formula; system; method; remark; result
aqueous OH⁻ etch step that breaks the Al-N bond of [Al(OH)3-NH2]⁻ (model cluster for AlN in caustic solution); 1 M etchant, +3 explicit H2O, hydrolytic cleavage; ωB97M-V/SMD//B3LYP-D4; "this method missed its lab check; continuum solvation is poor at so high a charge; includes the metal's uptake of water; the metal may hold too few waters"; "ΔG(separated reactants → reactant complex) at 25 °C -10.4 kJ/mol; Gibbs energy of activation Δ‡G from separated reactants (aluminum–nitrogen bond cleavage, T = 25 °C) -4.0 kJ/mol; ΔG(separated reactants → product complex) at 25 °C -28.0 kJ/mol"
aqueous cleavage of the Si-N bond of Si(NH2)3-NH2 (a cluster model of silicon nitride) by NH2OH (by its O); 3 additional explicit H₂O, etchant at 1 mol L⁻¹, associative reaction path; LC-ωPBE-D3(BJ)/SMD//B3LYP-D4; this method missed its lab check; "ΔG(separated reactants → reactant complex) at 25 °C 10.4 kJ/mol; ΔG_TS1 relative to the sum of the isolated reactants (Si–O bond making, T = 25 °C) 61.8 kJ/mol; G_rel of the intermediate (adduct, 25 °C, separated reactants as reference) -4.4 kJ/mol; free energy of the second transition state (Si–N bond breaking) relative to the isolated reactants at 25 °C 9.7 kJ/mol; ΔG(separated reactants → product complex) at 25 °C -42.3 kJ/mol"